Calculated properties

amorphous ZrO2, As on Zr's site, mean over sites; DFT-HSE06 (remark: this method missed its lab check; a learned potential made the glass); vertical level above valence band (charge 0 to +1): 1.15 eV; vertical level below conduction band (charge 0 to +1): 4.05 eV; vertical level above valence band (charge 0 to -1): 3.67 eV; vertical level below conduction band (charge 0 to -1): 1.54 eV; vertical level above valence band (charge -1 to 0): 0.74 eV; vertical level below conduction band (charge -1 to 0): 4.46 eV
amorphous HfO2, interstitial C, mean over sites; DFT-HSE06 (remark: this method missed its lab check; a learned potential made the glass); vertical level above valence band (charge +3 to +4): 1.00 eV; vertical level below conduction band (charge +3 to +4): 4.61 eV; vertical level above valence band (charge +3 to +2): 4.48 eV; vertical level below conduction band (charge +3 to +2): 1.14 eV; vertical level above valence band (charge +1 to +2): 2.02 eV; vertical level below conduction band (charge +1 to +2): 3.60 eV
amorphous Hf16.67Si16.67O66.67 (at.%), ruthenium in an interstitial position, arithmetic mean over sites; DFT-HSE06 (remark: this method missed its lab check; a learned potential made the glass); vertical level above valence band (charge +1 to 0): 5.27 eV; vertical level below conduction band (charge +1 to 0): 0.68 eV; vertical level above valence band (charge 0 to +1): 2.24 eV; vertical level below conduction band (charge 0 to +1): 3.70 eV
amorphous Si3N4, Sr on Si's site, mean over sites; DFT-HSE06 (remark: this method missed its lab check in oxides; a learned potential made the glass; only 2 of 6 sites gave a value); vertical level above valence band (charge -2 to -1): 0.52 eV; vertical level below conduction band (charge -2 to -1): 3.64 eV